DFT results

## KBa2BiO (space group P4/mmm)
mTASK results
hole effective mass m_h* harmonically averaged over directions: 0.301 m₀